Computed values

| Formula | Space group | Case | Method | Remark | Result |
|---|---|---|---|---|---|
| B20 AlPd | - | Au_Pd, 1 in 16 | DFT (PBEsol) | doubtful | energy of substitution 0.67 eV |
| NiMoNb4 | P4/mmm, no. 123 | - | rVV10 | - | calculated bandgap 0.00 eV |
| Sb2Se2Te | R3m | Si substituting for Te, 25% Si | r2SCAN+D3(BJ) | - | a-axis lattice constant 4.068 Å; c-axis length 29.04 Å; doped-site bond distance d_avg, averaged over the 3 nearest neighbours 2.658 Å; relative change in volume per atom -3.813 % |
| Sn2SrBaF12 | R-3m, no. 166 | - | DFT (PBEsol) | - | bulk elastic modulus 57 GPa |
| CoPtNiSi3 | R3m | neutral Pt-on-Ni antisite, 24-atom cell | hybrid DFT (HSE06) | - | average DOS within approximately ±0.4 eV of the Fermi level 0.360 states/eV per atom |
| Cu2O | Cmcm | (100) surface, 11.0 Å film | hybrid DFT (HSE06) | - | mean nearest-neighbour (NN) spacing 1.844 Å; extent of the slab's atomic coordinates along the surface normal 10.08 Å; shortest nearest-neighbor distance 1.816 Å |
| PtNi3Si4Ge4 | I4/mmm, no. 139 | - | r2SCAN+rVV10 | doubtful: it includes the strain energy of another functional's geometry | mixing energy relative to NiSiGe and PtSiGe in the P4/mmm structure 8.606 meV atom⁻¹ |
| As1 B5 N4 | Imm2 | zinc at the boron position (next to 3 N), site fraction 1/25 | SOGGA | - | average DOS within approximately ±0.4 eV of the Fermi level 0.038 states/eV per atom |
| IrZr3N | Cmcm, no. 63 | Sn_Zr (15-fold site), 1 in 18 | DFT (PBEsol) | - | average DOS within approximately ±0.4 eV of the Fermi level 0.631 states/eV per atom |
| PtSn2TiS8 | P-3m1, no. 164 | In_Sn, 1 in 6 | MACE-MPA-0+D3(BJ) (machine-learned potential) | - | energy of substitution 0.27 eV |
| AlAuTi(11-20) surface | P63/mmc, no. 194 | 4.4 Å film | DFT (r2SCAN) | - | surface energy per unit area 1.59 J/m^2 |
| ScSbS3 | P21/m, no. 11 | freestanding sheet, 2 layers | rev-vdW-DF2 | - | CBM effective mass 0.63 m₀ |